CaCu₂O₃ (space group Pmmn, No. 59), Sr replacing Ca, 1 in 8
functional: DFT-HSE06
remark: doubtful: it relaxed to a cell whose proportions differ from the given one's by over 8%
substitution energy: -0.27 eV

Sc₂Se₃ (space group C2/c, No. 15), Y replacing Sc (site 1 of 2), 1 in 12
functional: DD-r2SCANH
calculated widest gap near the Fermi level: 1.589 eV
calculated gap between filled and empty levels: 1.589 eV
lab value: undoped Sc2Se3 (Fddd): band gap = 2.13 eV

Ba₂TaAs₃ (space group Cmcm, No. 63), neutral As-on-Ta antisite defect, 24-atom cell, from the pure elements
functional: DFT-PBEsol
formation energy: 2.74 eV

Co3PtNi2 (space group I41/amd), (001) surface, 5.3 Å film
functional: SOGGA
calculated band gap: 0.00 eV